DFT results

According to GLLB-SC, TlBiS2 (R-3m) has an electron effective mass m* of 0.22 m₀. According to DFT-PBEsol, a sheet of ZrSSe (-1.6% biaxial strain in its plane) has a conduction band minimum below the vacuum level of 5.26 eV. According to PET-MAD-S 1.6 (machine-learned potential), rhombohedral SrLa (R-3m) (remark: without LO-TO splitting) has a top zone-centre optical mode of 105 cm^-1. At the optB88-vdW level, rhombohedral Cs4GaNbBr12 (R-3m) shows a calculated min. direct gap of 0.179 eV.